{"compound": "low-density amorphous InGaZnO4 (5.53 g/cm³)", "system": "O atom (bonded to 1 In and 2 Ga; 2.97 Å from the defect) at an O vacancy (charge +2; the missing O was bonded to 1 In and 2 Ga; nearest metals In at 2.3 Å, Ga at 2.5 Å, Zn at 2.9 Å, Ga at 3.1 Å and Ga at 3.5 Å)", "method": "LAK on r²SCAN geometries", "remark": "such values missed their lab check; a learned potential made the glass", "nuclear quadrupole coupling constant C_Q of ¹⁷O [MHz]": 3.45}
{"compound": "V_Hf in free-standing monolayer 1T-HfSe2", "method": "dielectric-dependent range-separated hybrid r²SCAN", "remark": "one charge is never the lowest in HSE06 (negative U); such values missed their lab check", "E(0/1-) - E_VBM [eV]": 1.36, "E_CBM - E(0/1-) [eV]": 0.69, "(0/-1) transition level referenced to vacuum [eV]": -5.13, "E(1-/2-) - E_VBM [eV]": 1.18, "E_CBM - E(1-/2-) [eV]": 0.88, "(-1/-2) transition level referenced to vacuum [eV]": -5.32}
{"compound": "otherwise clean GaAs(001)-c(4×4)β", "system": "reaction C2H5* → C2H5(g) (desorption of a radical) at a surface As atom, a neighbouring As bears nothing, the dimer is the middle one of its block, 1.28 nm² cell", "method": "HSE06-D3(BJ)//r²SCAN+rVV10", "remark": "not checked against measurements", "desorption energy [eV]": 1.29}
{"compound": "zinc blende Si0.5Ge0.5", "system": "Co_i defect, ordered alloy, total magnetic moment 2 μB for q = +1 and 3 μB for q = 0", "method": "r²SCAN", "remark": "such barriers missed their lab check, and real ones can be far lower", "classical barrier for electron capture at charge state +1 (configuration-coordinate diagram) [eV]": 0.23, "nonradiative electron capture barrier in the Marcus approximation, charge state +1 before capture [eV]": 0.15}
{"compound": "aqueous F⁻ attack on cluster-modeled low-k organosilicate (Si(OH)2F-CH3) with Si-C bond rupture", "system": "1 M etchant, 3 more waters treated explicitly, associative channel", "method": "r²SCAN-D4/SMD//B3LYP-D4", "remark": "this method missed its lab check; the change with temperature is unreliable", "decadic logarithm of the Eyring–Polanyi rate per bond in s⁻¹ at 80 °C with etchant at 1 mol dm⁻³": -11.4}
{"compound": "α-cristobalite SiO2(101) surface with 4.9 single silanol groups per nm²", "system": "C atom (bonded to 2 H, C and Al; C-C 1.54 Å, C-Al 1.98 Å) of intact adsorbed Al(iBu)3, coverage = 0.61/nm2", "method": "PBEsol ΔSCF on r²SCAN+rVV10 geometries", "remark": "its lab check passed, but had no case like this", "carbon 1s ionisation energy referred to the adsorbate-free surface's vacuum level after calibration against a single measured line [eV]": 288.10}
{"compound": "monoclinic hafnium dioxide", "system": "Ru_Hf defect, net magnetization 1 μB (q = -1), 0 μB (q = -2)", "method": "r²SCAN", "remark": "such barriers missed their lab check, and real ones can be far lower", "classical barrier for electron capture at charge state -1 (configuration-coordinate diagram) [eV]": 0.04, "nonradiative electron capture barrier in the Marcus approximation, charge state -1 before capture [eV]": 0.02}
{"compound": "metal–ferroelectric–metal stack (P4mm BaTiO3 (001) film, CoAl (001) electrodes with Co termination, short-circuited)", "system": "16 cation planes thick, ending in TiO2 below and BaO above, CsCl-type CoAl strained to fit the film, abrupt single-domain model, polarized toward the top interface", "method": "LDA on r²SCAN+rVV10 geometries", "remark": "not checked against measurements; carriers spilled into the film in r2SCAN+rVV10, so barriers and fields reflect a pinned band edge, not the interface", "out-of-plane electric field Ez inside the film (negative if antiparallel to P) [MV/cm]": -2.0}
{"compound": "AlH2I* -> AlH2* + I* on γ-TiAl(110) with Al termination", "method": "optB88-vdW//rev-vdW-DF2", "remark": "the same calculation in rev-vdW-DF2 missed its lab check; a bond is so stretched that an adsorbate may be little more than its pieces", "activation energy (Ea) relative to the adsorbed reactant state [eV]": 0.38}
{"compound": "lanthanum–tungsten neutral-atom pair in isolation", "system": "unrestricted formalism, lowest electronic state obtained", "method": "scalar-relativistic r²SCAN", "⟨S²⟩ value at R = 0.9 Å": 0.75, "⟨S²⟩ value at R = 1 Å": 0.75, "⟨S²⟩ value at R = 1.1 Å": 0.75, "⟨S²⟩ value at R = 1.2 Å": 0.75, "⟨S²⟩ value at R = 1.3 Å": 0.76, "⟨S²⟩ value at R = 1.4 Å": 0.75}
{"compound": "clean (001)-oriented C54 TiSi2 surface", "system": "C atom (in C4F5; bonded to F and 2 C) of reacted octafluorocyclobutane (split into F (on Ti), C4F5 (on Ti) and 2 × F (on Si and Ti)), coverage = 0.64/nm2", "method": "RPBE ΔSCF on r²SCAN+rVV10 geometries", "remark": "its lab check passed, but had no case like this; the thin slab distorts; the surface is metastable, as it has a lower form; other products may be lower", "C 1s core-electron binding energy (CEBE) from EF on a scale anchored to one measured line [eV]": 285.82}
{"compound": "amorphous SiBCN with 8 at.% H (Si28B24N54C8H10 model)", "system": "one N2 molecule", "method": "r²SCAN+rVV10", "remark": "not checked against measurements; the glass is a bond-switching model; for the intact gas, which may also react with the glass; in some cells counted from a lower form of the glass", "ΔE_sol (free gas → lowest-energy site, negative if exothermic, median over 5 cells) [eV]": -0.34, "zero-point-corrected solution energy at the lowest-energy site (gas-phase reference, negative when bound, median over 5 cells) [eV]": -0.31}